First-principles data

When a neutral Rh-on-Na antisite (site 2 of 2) in Na2LiRhCl6 (space group R3) (30-atom cell) is calculated with r2SCAN+D3(BJ)-ATM, the total spin magnetic moment of the cell is 2 μ_B and the largest atomic spin magnetic moment is 0.788 μ_B. When the Re_Si defect in InSiTe₃ (space group P-31m, trigonal) (with 16.7% rhenium) is calculated with TPSSh, the total spin magnetic moment of the cell is 1 μ_B and the largest atomic spin magnetic moment is 0.713 μ_B. When Ag substituting for Si (site 1 of 2) in 4H-SiC (space group P63mc) (1 in 16) is calculated with PBEsol (remark: doubtful), the total spin magnetic moment of the cell is 0.995 μ_B. When the Zr_Ta defect (3-fold site) in hexagonal perovskite Ba₅O₁₅Ta₄ (substitution level 1/4) is calculated with PBEsol, the total spin magnetic moment of the cell is 1 μ_B and the largest atomic spin magnetic moment is 0.271 μ_B. When the In_Ir defect in Al₃Co₂Ir (space group P4/mmm, tetragonal) (substitution level 1/4) is calculated with LDA (remark: doubtful), the total spin magnetic moment of the cell is 0.000 μ_B. When the neutral Ta_Li defect in AlIrLiTa (space group F-43m, cubic) (supercell size: 32 atoms) is calculated with HSE06 (remark: doubtful), the total spin magnetic moment of the cell is 2 μ_B. We ran Hartree-Fock on the N_O defect (next to 2 Cd, 1 Ga and 1 In) in CdGaInO₄ (space group Cm, monoclinic) (substitution level 1/16) and found that its total spin magnetic moment of the cell is 1 μ_B and its largest atomic spin magnetic moment is 0.791 μ_B. We ran r2SCAN+rVV10 on the neutral Vac_Cl defect in a sheet of Cl₂Pd (supercell size: 36 atoms) and found that its total spin magnetic moment of the cell is 1 μ_B and its largest atomic spin magnetic moment is 0.636 μ_B. When In substituting for Mg in Mg2MnO3 (space group C2/m) (1 in 8) is calculated with r2SCAN (remark: doubtful), the total spin magnetic moment of the cell is 0.005 μ_B and the largest atomic spin magnetic moment is 4.231 μ_B. We ran PBEsol on the Ge_P defect in Mg₃O₁₄P₂Pb₃Te (space group P321, trigonal) (substitution level 1/4) (remark: doubtful: the moment doesn't fit the electron count, so bands are partly filled on this k-mesh) and found that its total spin magnetic moment of the cell is 0.563 μ_B and its largest atomic spin magnetic moment is 0.042 μ_B. We ran r2SCAN on the Cs_Ba defect in Ba₂O₅Sc₂ (space group Pbam, orthorhombic) (substitution level 1/8) and found that its total spin magnetic moment of the cell is 0.999 μ_B and its largest atomic spin magnetic moment is 0.216 μ_B. We ran MGGAC on the As_Sn defect in 4H-S₂Sn (substitution level 1/8) (remark: doubtful) and found that its total spin magnetic moment of the cell is 0.137 μ_B and its largest atomic spin magnetic moment is 0.018 μ_B. We ran r2SCAN on a substitutional vanadium impurity at the gallium site in corundum-type Ga₂O₃ (substitution level 1/16) and found that its total spin magnetic moment of the cell is 2 μ_B and its largest atomic spin magnetic moment is 1.626 μ_B. When the neutral Vac_Zn defect (site 4 of 6) in ordered ZnS₀.₁₂₅Se₀.₈₇₅ (space group P1, triclinic) (supercell size: 32 atoms) is calculated with PBEsol (remark: doubtful), the total spin magnetic moment of the cell is 0.446 μ_B and the largest atomic spin magnetic moment is 0.077 μ_B. We ran MGGAC on the Mo_Sr defect in infinite-layer CuO₂Sr (space group P4/mmm, tetragonal) (substitution level 1/8) (remark: doubtful) and found that its total spin magnetic moment of the cell is 2.041 μ_B. We ran PBEsol on the Ge_Bi defect in Al₂BaBi₂O₇ (space group R32, rhombohedral) (substitution level 1/8) and found that its total spin magnetic moment of the cell is 1 μ_B and its largest atomic spin magnetic moment is 0.117 μ_B. We ran HSE06 on the Mo_Cu defect in stannite CdCu₂SiTe₄ (substitution level 1/8) (remark: doubtful) and found that its total spin magnetic moment of the cell is 3 μ_B. When the N_O defect (site 6 of 8) in Cd₂MgO₄Zn (space group Cm, monoclinic) (with 12.5% nitrogen) is calculated with LDA, the total spin magnetic moment of the cell is 1 μ_B and the largest atomic spin magnetic moment is 0.486 μ_B. When B substituting for Si in γ-Y2Si2O7 (space group P21/c) (1 in 8) is calculated with r2SCAN+D3(BJ), the total spin magnetic moment of the cell is 1 μ_B and the largest atomic spin magnetic moment is 0.464 μ_B. When a neutral Ge vacancy (next to 1 C) in SnGe2C (space group P-6m2) (32-atom cell) is calculated with PBEsol (remark: doubtful), the total spin magnetic moment of the cell is 0.188 μ_B and the largest atomic spin magnetic moment is 0.073 μ_B. We ran r2SCAN+rVV10 on the Fe_Ru defect (site 3 of 3) in Al₆NiRu₅ (space group P4/mmm, tetragonal) (substitution level 1/20) (remark: doubtful) and found that its total spin magnetic moment of the cell is 2.893 μ_B. We ran GAM on the Cd_Lu defect in Lu₂O₇TaY (space group Cmcm, orthorhombic) (substitution level 1/8) and found that its total spin magnetic moment of the cell is 0.998 μ_B and its largest atomic spin magnetic moment is 0.426 μ_B. When the As_Be defect in BeTe (space group F-43m, cubic) (substitution level 1/27) is calculated with TASK, the total spin magnetic moment of the cell is 1 μ_B and the largest atomic spin magnetic moment is 0.242 μ_B. When the neutral Cᵢ defect in In₈IrO₈ (space group I4/mmm, tetragonal) (supercell size: 34 atoms) is calculated with HSE06, the total spin magnetic moment of the cell is 0.000 μ_B and the largest atomic spin magnetic moment is 0.000 μ_B.